r2SCAN+rVV10 run on NaLiTl2Se4 (I-4, no. 82) finished: net magnetic moment = 0.00 μB per atom
DFT-r2SCAN run on RhPdBi4 (Cm) finished: volume = 25.6 Å³ per atom
HSEsol run on Cs2Pd3Se4 (Fmmm, no. 69) finished: net magnetic moment = 0.00 μB per atom
PBEsol+DMFT at 600 K run on NiSeI (P3m1, no. 156), double counting: following, kelvin: 600 finished: magnetic ions' share of the states at the poorer edge of the gap by DMFT, taken as 0 if there is no gap or a wide band sets it = 0.0 %